- Co₂Pt₂Ni₃ intermetallic in R3̄m: DFT (PBEsol) electronic density of states near the Fermi level (within about 0.4 eV) 1.289 states/eV per atom, degree of spin polarisation around E_F -63.72 %, VRH shear modulus G 113.8 GPa, E_VRH 295.2 GPa, C11 437.0 GPa, C12 171.2 GPa
- Ga₃Al₂N₄P in Cm, Ge at the Ga position (GeGa) (next to 4 N), 1 of 9 replaced: SOGGA energy of substitution 1.90 eV
- Cd₅S₄Se in I4̄: DFT (PBEsol) lowest zone-center optical phonon frequency (negative if imaginary) 52.90 1/cm
- LaPt₄CuAl₂ intermetallic in C2/m: OFR2 electronic density of states near the Fermi level (within about 0.4 eV) 0.413 states/eV per atom
- ZrMoSeTe₃ in P3m1: DFT-LDA electronic density of states near the Fermi level (within about 0.4 eV) 0.401 states/eV per atom
- hafnium zirconium titanium nitride Hf₃Zr₃Ti₂N₈ in Cm: HSEsol electronic density of states near the Fermi level (within about 0.4 eV) 0.301 states/eV per atom
- Cs3Bi2Cl9 in P321, Cd substituting for Bi, 1 in 4: HSE06 hybrid DFT (remark: doubtful) total spin moment m_s of the cell 1 μB
- lanthanum rhodium platinum phosphide La₂Rh₃PtP₄ in C222, neutral Pt-on-Rh antisite (PtRh) (4-fold site), relative to the pure elements, supercell of 30 atoms: r²SCAN+SOC (remark: doubtful: it includes the strain energy of another functional's geometry) formation energy 0.13 eV